With SevenNet-0 (machine-learned potential), we obtain for YNa$_2$S$_2$F in Cmmm, No. 65 (remark: without LO-TO splitting) a highest optical phonon frequency at Γ of 374 cm-1.